Calculated properties

Formula; Case; Functional; Remark; Result
O vacancy with added H and F near the interface of amorphous Al2O3 on amorphous InGaZn4O7; in the amorphous Al2O3, 0.2 Å away from interface 1; TASK; "one site in one model; one charge is only metastable; the same calculation in HSE06 missed its lab check"; Et − Ev (+2/+1), a-InGaZn4O7 3.80 eV
oxygen-vacancy–nitrogen complex near the interface of an amorphous HfO2 film on amorphous InGaZn4O7; in the amorphous InGaZn4O7, 1.8 Å away from interface 1; HISS; "one site in one model; the glass itself may hold the carrier; includes a wider rearrangement of the stack; the same calculation in HSE06 missed its lab check"; Et − Ev (+3/-1), a-InGaZn4O7 2.77 eV